Calculated properties

Calculations on Zn2SnO4 (P4122) with Hf on 12.5% of the Zn sites (3.1×10²¹ cm⁻³) (periodic array of neutral dopants, site beside 6 O, at the undoped r2SCAN lattice, site symmetry 1, no spin-orbit coupling) with r2SCAN meta-GGA (remark: not checked against measurements; another form is close in energy, and other methods may prefer it) yield a doping-induced valence band edge shift (aligned at the host cores) of -0.087 eV, a valence-band-edge spectral weight after doping of 66 % and a proportion of the VBM wavefunction residing on Hf of 0.5 %.
With RPBE ΔSCF on r2SCAN+rVV10 geometries, we obtain for a Cl atom (bonded to 3 Cu of the surface; one of 2 alike) of the adsorbed product of the step MoCl4* → MoCl3* + Cl* (earlier: MoCl5 dissociates at its bond to Cl) on bare Cu(111) (coverage 1.14 per nm²) (remark: not checked against measurements; the product may have lower forms) a Cl 2p3/2 binding energy shift relative to Cl bonded to H in gas-phase HCl (work function of the adsorbate-free surface added) of -4.43 eV.
With optB86b-vdW on r2SCAN geometries, we obtain for solute Ge atoms in ZrC (No. 225) (rich limits set by the pure elements or spontaneous vacancies, ignoring other compounds) (remark: the same calculation in r2SCAN missed its lab check) a Zr-rich equilibrium activation enthalpy of diffusion via V_C, with its most stable site as the zero of energy of 2.96 eV and a Q (V_C mechanism, equilibrium, C-rich, from the most stable site) of 4.14 eV.
With r2SCAN meta-GGA, we obtain for Mg on Si's site next to S on C's site in 4H-SiC (P63mc) (in its lowest form at each charge) (remark: not checked against measurements) a lowest eigenvalue of the elastic dipole tensor in charge state 0 (positive for lattice expansion) of 14.7 eV, an intermediate eigenvalue of the elastic dipole tensor in charge state 0 (positive for lattice expansion) of 25.9 eV and a maximum eigenvalue of the elastic dipole tensor Pij for q = 0 (positive = expansive) of 25.9 eV.
Calculations on gaseous i-C3F7 (name: heptafluoroisopropyl radical) with binary-encounter-Bethe (BEB) theory on G0W0 levels//ωB97X-D3(BJ) (remark: not checked against measurements) yield an electron-impact ionization rate constant (Maxwellian EEDF, Te = 2 eV) of 3.4e-17 m³/s, an electron-impact ionization rate constant (Maxwellian EEDF, Te = 3 eV) of 4.8e-16 m³/s, an electron-impact ionization rate constant (Maxwellian EEDF, Te = 5 eV) of 5.4e-15 m³/s and an electron-impact ionization rate constant (Maxwellian EEDF, Te = 10 eV) of 4.6e-14 m³/s.
Calculations on an O atom (bonded to 3 Ga; 1.77 Å from the defect) at interstitial H (charge -1; as a hydroxyl; nearest metals Ga at 2.4 Å, Ga at 2.5 Å, In at 2.6 Å, Ga at 3.0 Å and Ga at 3.1 Å) in amorphous ternary oxide containing indium and gallium in a mole ratio of 1 to 5 with r2SCAN meta-GGA (remark: such values missed their lab check; a learned potential made the glass; metals trap two of the electrons, and in HSE06 such forms are almost never as stable as charge +1) yield a C_Q (e²qQ/h) of ¹⁷O of 4.30 MHz and a quadrupolar asymmetry of 0.60.
Calculations on a Ga atom (bonded to 4 O; 3.55 Å from the defect) (the higher in coupling of 2 such) at an O vacancy with one H 2.2 Å away (charge -1; as H on metal; the missing O was bonded to 2 In and 1 Zn; the metals nearest to the vacant site are Zn at 1.7 Å, In at 2.0 Å, In at 2.4 Å, Zn at 2.9 Å and Ga at 3.5 Å) in amorphous In-Ga-Zn oxide (In:Ga:Zn = 2:1:2) with LAK on r2SCAN geometries (remark: such values missed their lab check; a learned potential made the glass; metals trap two of the electrons, and in HSE06 such forms are almost never as stable as charge +1) yield a quadrupole interaction constant C_Q of the ⁷¹Ga nucleus of 21.7 MHz.
With ωB97X-D3(BJ), we obtain for gaseous Rh(chd)I (chd: 1,3-cyclohexadiene) an electric dipole moment of 5.91 D.
Calculations on a single Na adatom on bare anatase TiO2(101) with transition-state theory on r2SCAN+rVV10 (remark: this method missed its lab check on barriers) yield a rate constant k_hop(25 °C) per path, second easiest direction of 2.8e-05 s⁻¹, a rate constant k_hop(100 °C) per path, second easiest direction of 0.090 s⁻¹, a rate constant k_hop(250 °C) per path, second easiest direction of 900 s⁻¹ and a rate constant k_hop(400 °C) per path, second easiest direction of 150000 s⁻¹.
Calculations on the etch step (*Ge)GeF3 + H2O(g) → *GeH + GeF3(OH)(g) (H2O breaking the last Ge-Ge back bond; once the site has reacted with 2 F2) on F-Ge(111) surface with each top Ge atom singly terminated (1.25 nm² cell) with rev-vdW-DF2//r2SCAN+rVV10 (remark: not checked against measurements; an adsorbed atom starts beneath the surface) yield a reactant adsorption energy (negative if bound) of -0.68 eV.
Calculations on an N atom (in C9H17N2Zr; bonded to 2 C and Zr; one of 2 alike) of reacted ZrCp(NMe2)3 (split into C9H17FN2Zr (with F from the slab, with no bond to the surface) and C2H6N (on Si)) on α-cristobalite SiO2(101) with 4.9 F per nm² (coverage 0.61 per nm²) with HSE06 ΔSCF on r2SCAN+rVV10 geometries (remark: its lab check passed, but had no case like this; other products may be lower) yield a BE(N 1s) relative to E_vac of the surface prior to adsorption (single-line experimental calibration) of 403.35 eV.
Calculations on the reaction P-O + HBr → P-Br + H-O of one molecule with one P-O bond in BPSG (Si28B6P4O75 model, Si:B:P = 14:3:2) (at one 1.56 Å bond picked as typical, with the attacked P bonded to 4 O, and the leaving O to 1 P and 1 Si at an angle of 138° to the bond) with rev-vdW-DF2 on r2SCAN+rVV10 geometries (remark: not checked against measurements; the glass is a bond-switching model) yield an E(pre-reaction complex) − E(empty glass) − E(free molecule) of -0.44 eV.
With optB86b-vdW, we obtain for a bilayer of SnSSe (S-Sn-Se from the bottom) on ZrSe2 in AbC CaB stacking (sites lettered from the bottom, anions in capitals, strained to a common lattice) (remark: not checked against measurements; rough, as the gap is nearly or fully closed; sensitive to the choice of valence shells) a stacking energy relative to AbC AbC of 97.75 meV per unit cell and a d_int (distance between the layers' facing atomic planes) of 3.612 Å.
With DD-PBE0 on HSE06 geometries, we obtain for the As-O pair (As_Ga–O_As) in GaAs (charge 0, spin 1/2, about C3v symmetry, nucleus: As with 4 Ga at 2.45 to 2.51 Å, 4.54 Å from the atom with the most spin, mean of 6 alike) (remark: this charge is never the stable one; the cell is far too small for this state; the isotropic part lacks core polarization) a ⁷⁵As isotropic hfcc of 70.1 MHz and a ⁷⁵As anisotropic hyperfine constant b (A∥ = a + 2b) of 2.66 MHz.
Calculations on the Sc-Ti pair (Sc_Mg–Ti_Mg) in MgO (charge +1, spin 1, about C2v symmetry, nucleus: O with 1 Sc at 2.10 Å and 5 Mg at 2.13 to 2.14 Å, 3.6 Å from the atom with the most spin, mean of 2 alike) with DD-PBE0 on HSE06 geometries yield a ¹⁷O isotropic hyperfine coupling constant of 0.10 MHz, a ¹⁷O anisotropic hfi parameter (A∥ − a)/2 of -0.30 MHz, a ¹⁷O quadrupole coupling constant of 0.41 MHz and a Voronoi spin population of the atom of 0.003 electrons.
With ωB97M-V/SMD//B3LYP-D4, we obtain for the aqueous cleavage of the In-O bond of InCl2(H2O)-OIn(OH)2(H2O) (a cluster model of In2O3) by HF2⁻ (3 further explicit waters, etchant at 1 mol/L, an alternative to the lowest path found, a path on which the metal first binds the new group) (remark: this method missed its lab check; the metal has fewer neighbors than in many solids, so may react far more easily than its film; the metal may hold too few waters; ωB97M-V's barriers on metals are below measured ones; forms with a further bridge, which can be much lower, were left out) an overall free-energy barrier ΔG‡ (25 °C, largest climb from the reactants or any earlier minimum) of 47.7 kJ mol⁻¹.